Computed values

We ran r2SCAN+rVV10 on the reaction 1/2 S2(g) → S(surface) on restructured C54 TiSi2(001) with 7.7 S nm⁻² adsorbed on the initially bare surface (1.57 nm² surface cell) (remark: not checked against measurements; a rebuilt layer, which a real surface needn't reach) and found that its mean reaction energy between zero coverage and this coverage is -2.56 eV and its average reaction energy from 5.1 per nm² to this coverage is -2.04 eV.

We ran HSE06 on r2SCAN+rVV10 geometries on Be-doped polar orthorhombic Hf0.5Zr0.5O2 (Pca2₁) with Be on 3.12% of cation sites and charge-compensating vacancies on 1.56% of O sites (lattice-matched to the polar phase's (001) plane under -2% biaxial strain, own minimum-energy orientation, cation disorder from a single Zr16Hf15BeO63 SQS) (remark: not checked against measurements) and found that its E_HOMO − E_HOMO(polar Pca2_1 film), anion-aligned is -0.03 eV and its ΔE_CBM vs polar Pca21 film (anion alignment) is -0.05 eV.

When the band of the Si-O stretch of OH bonded to Hf and Si (one mode per cell) at the reacting site after the step Hf-O-H* + SiMe3(NMe2) → Hf-O-SiMe3* + HNMe2 (earlier: HfCl4 binds at O-H and loses Cl as HCl, then H2O replaces the grafted group's Cl with OH, releasing HCl (three times)) on α-cristobalite SiO2(101) with 4.9 single silanols per nm² (1.6 nm² cell) is calculated with DFT-PBEsol (remark: not checked against measurements; another conformer than in r2SCAN+rVV10; a dipole slope is far from the other methods'; the product may have lower forms; rough, from few k-points), the I_IR per cell (in-plane, x + y) is 55 km/mol.

We ran DFT (r2SCAN) on Ir diffusion via vacancies in molybdenum carbide Mo2C (Pbcn) (substituting for Mo, with an Mo vacancy partner, cell setting a < c < b) and found that its q_Bader(Ir) at the transition state is -0.35 e, its transition-state iridium magnetic moment is 0 μ_B, its relaxation volume ΔV_rel at the transition state is -2.9 Å^3, its minimum Ir-C distance at the transition state is 2.08 angstrom and its minimum Ir-Mo distance at the transition state is 2.71 angstrom.

We ran r2SCAN+rVV10 on polar orthorhombic (Pca21) HfO2 with Sc on 12.5% of the cation sites and compensating vacancies on 3.12% of the O sites (clamped to the polar phase's (001) plane at 0% biaxial strain, in its own lowest orientation, one quasi-random Hf28Sc4O62 cell) and found that its effective coordination number of scandium is 6.1, its d_mean(Sc), bond length is 2.126 angstrom, its effective coordination number of hafnium is 6.6, its d_mean(Hf), bond length is 2.125 angstrom, its effective coordination number of oxygen is 3.4 and its d_mean(O), bond length is 2.125 angstrom.

We ran r2SCAN+rVV10 on the reaction Si-Si + H2 → Si-H + H-Si of one molecule with one Si-Si bond in non-crystalline SiOₓ of composition x = 1.75 (Si40O70 cell) (at one 2.33 Å bond picked for a low transition state and as typical, with the attacked Si bonded to 3 O and 1 Si, and the leaving Si to 2 O and 2 Si at angles of 103°, 113° and 114° to the bond) (remark: not checked against measurements; the glass is a bond-switching model) and found that its energy of the molecular precursor state relative to the gas-phase molecule plus the empty glass is -0.10 eV.

When a C atom (in C9H21O3Ti; bonded to H, O and 2 C; one of 3 alike) of the adsorbed product of the step O-H* + Ti(OiPr)4 → O-Ti(OiPr)3* + iPrOH on amorphous HfO2 with 6.7 OH per nm² (coverage 0.84 per nm²) is calculated with PBEsol ΔSCF on r2SCAN+rVV10 geometries (remark: not checked against measurements; one small patch, and a learned potential made the glass; the product may have lower forms), the core-level C 1s binding-energy shift (relative to C bonded to H, O and 2 C in gaseous Ti(OiPr)4) is -1.01 eV.

We ran HISS on interstitial O in amorphous Ga-Zn oxide (Ga:Zn = 1:2) (at a site where it rests at charge 0 as a peroxide ion, with O bonded to Ga at 1.89 Å, Zn at 1.98 Å, and O bonded to Zn at 1.96 Å, Zn at 1.98 Å) (remark: a learned potential made the glass; not checked against measurements, and a related check on crystals missed; a single hole may be bound too weakly; one site in one model; includes a lasting rearrangement of the glass; a lower form of another sort isn't counted) and found that its (-/2-) defect level below the bottom of the conduction band is 2.32 eV and its (-/2-) defect level above the top of the valence band is 1.50 eV.